Within transition-state theory on HSE06-D3(BJ)//r²SCAN+rVV10, the reaction O-H* + ZrCp(NMe2)3 → O-Zr(C5H5)(NMe2)2* + HNMe2 (first ligand exchange) on hydroxylated wurtzite ZnO(0001), OH_br density = 5.6 nm⁻² (br = bridging) (1.08 nm² supercell) (remark: r2SCAN+rVV10 missed its lab check on barriers; other bonds change too; the polar slab has an unscreened field) is found to have a log₁₀ of the first-order rate constant for reaction from the adsorbed state, in s⁻¹, at 100 °C of 9.1, a log₁₀ of the first-order rate constant for reaction from the adsorbed state, in s⁻¹, at 200 °C of 9.9, a log₁₀ of the first-order rate constant for reaction from the adsorbed state, in s⁻¹, at 300 °C of 10.4 and a log₁₀ of the first-order rate constant for reaction from the adsorbed state, in s⁻¹, at 400 °C of 10.7. The reaction H* + Br* → HBr(g) (recombinative desorption) at the two atoms of one dimer (Si-H and Ge-Br) on otherwise hydrogen-covered silicon (001)-(2×1) surface (2.36 nm² supercell) was studied in transition-state theory on r²SCAN+rVV10 (remark: this method missed its lab check on barriers; the products lie above the transition state; the saddle may be that of another motion), where its log10 of the rate constant in s⁻¹ at 400 °C equals -4.4, its log10 of the rate constant in s⁻¹ at 600 °C equals -0.1, its log10 of the rate constant in s⁻¹ at 800 °C equals 2.6 and its log10 of the rate constant in s⁻¹ at 1000 °C equals 4.5. Within transition-state theory on RPBE//r²SCAN+rVV10, the reaction O-SiMe2(NMe2)* + H2O → O-SiMe2(OH)* + HNMe2 (co-reactant's ligand exchange; following O-H* + SiMe2(NMe2)2 → O-SiMe2(NMe2)* + HNMe2; the grafted Si is bonded to one O of the surface) on hydroxylated alpha-Al2O3 (0001) surface with 15.3 bridging OH groups per square nanometre (1.37 nm² supercell) (remark: r2SCAN+rVV10 missed its lab check on barriers) is found to have a log₁₀ of the first-order rate constant for reaction from the adsorbed state, in s⁻¹, at 300 °C of -3.9. Within transition-state theory on rev-vdW-DF2//r²SCAN+rVV10, the etch step (*O)2SiF2 + HF(g) + H2O(g) → (*O)SiF3 + *OH + H2O(g) (HF breaking the Si-O back bond, with H2O as the proton's relay; once the site has reacted with 1 HF) on amorphous SiO2 with a surface OH concentration of 4.1 × 10¹⁴ cm⁻² (initial first coordination shell of one Si: F at 1.57, 1.58 Å and O at 1.59, 1.61 Å, in-plane cell area 1.45 nm²) (remark: r2SCAN+rVV10 missed its lab check on barriers; one patch of a glass that a learned potential made; one site of one small amorphous model; the products lie above the transition state; the surface is metastable, as it has a lower form) is found to have a log10 of the first-order rate constant in s⁻¹ for reaction of the adsorbed reactant at 25 °C of 1.8, a log10 of the first-order rate constant in s⁻¹ for reaction of the adsorbed reactant at 250 °C of 5.7 and a log10 of the first-order rate constant in s⁻¹ for reaction of the adsorbed reactant at 600 °C of 7.7. The reaction SiH2(g) + Cl* → SiH2Cl* (insertion in a surface bond) at a surface Si atom on Cl-covered Si(110) (1.25 nm² cell) was studied in transition-state theory on HSE06-D3(BJ)//r²SCAN+rVV10 with a ωB97M-V cluster correction (remark: not checked against measurements; includes the strain of a crowded layer), where its log₁₀ of the first-order rate constant for reaction from the adsorbed state, in s⁻¹, at 400 °C equals 7.7, its log₁₀ of the first-order rate constant for reaction from the adsorbed state, in s⁻¹, at 600 °C equals 8.6, its log₁₀ of the first-order rate constant for reaction from the adsorbed state, in s⁻¹, at 800 °C equals 9.1 and its log₁₀ of the first-order rate constant for reaction from the adsorbed state, in s⁻¹, at 1000 °C equals 9.4. Within transition-state theory on r²SCAN+rVV10, the reaction C3H8(g) → CH(CH3)2* + H* (dissociative adsorption; CH(CH3)2 goes to the Si atom and H to the C atom) at an atom of a step's edge and a top atom bonded to it (bare Si and bare C) on otherwise H-covered 4H-SiC(000-1) with bilayer steps (2.62 nm² cell) (remark: this method missed its lab check on barriers) is found to have a log₁₀ of the first-order rate constant for reaction from the adsorbed state, in s⁻¹, at 1100 °C of 7.8. Within transition-state theory on RPBE//r²SCAN+rVV10, the etch step *RhCl2 + *Cl → RhCl3(g) (the Rh is an adatom, and takes Cl from the terrace) on Rh(111) at a terrace loading of 4.0 Cl/nm² (0.99 nm² supercell) (remark: not checked against measurements; a higher saddle may lie on the way; its electronic state is in doubt; r2SCAN+rVV10's magnetism here may be an artefact; the products lie above the transition state) is found to have a log10 of the rate constant for crossing the barrier (in s⁻¹) at 25 °C of 7.8, a log10 of the rate constant for crossing the barrier (in s⁻¹) at 250 °C of 9.9 and a log10 of the rate constant for crossing the barrier (in s⁻¹) at 600 °C of 11.0. The reaction O-H* + AlMe2Cl → O-AlMeCl* + CH4 (first ligand exchange) on amorphous Ta2O5 surface bearing 4.7 OH groups per nm² (1.27 nm² supercell) was studied in transition-state theory on HSE06-D3(BJ)//r²SCAN+rVV10 (remark: r2SCAN+rVV10 missed its lab check on barriers; one patch of a glass that a learned potential made; other bonds change too), where its log₁₀ of the first-order rate constant for reaction from the adsorbed state, in s⁻¹, at 100 °C equals 3.9, its log₁₀ of the first-order rate constant for reaction from the adsorbed state, in s⁻¹, at 200 °C equals 5.7, its log₁₀ of the first-order rate constant for reaction from the adsorbed state, in s⁻¹, at 300 °C equals 6.9 and its log₁₀ of the first-order rate constant for reaction from the adsorbed state, in s⁻¹, at 400 °C equals 7.7.